Formula & Case & Functional & Remark & Common logarithm of the reaction frequency per free site in s⁻¹ at 150 °C, gas supplied at 1 Torr & Common logarithm of the reaction frequency per free site in s⁻¹ at 250 °C, gas supplied at 1 Torr & Common logarithm of the reaction frequency per free site in s⁻¹ at 350 °C, gas supplied at 1 Torr & log10 of the kinetic constant in s⁻¹ for the adsorbed molecule passing over the barrier at 150 °C & log10 of the kinetic constant in s⁻¹ for the adsorbed molecule passing over the barrier at 250 °C & log10 of the kinetic constant in s⁻¹ for the adsorbed molecule passing over the barrier at 350 °C \\
\hline
α-cristobalite SiO2(101) with 4.9 F per nm² & ligand transfer F* + CF3COOH → CF3COO* + HF, which hands CF3COO to a top Si atom (originally bonded to 3 O and 1 F), 1.63 nm² cell & transition-state theory on HSE06-D3(BJ)//r2SCAN+rVV10 & r2SCAN+rVV10 missed its lab check on barriers & -9.5 & -7.7 & -6.5 & -2.1 & 0.5 & 2.3 \\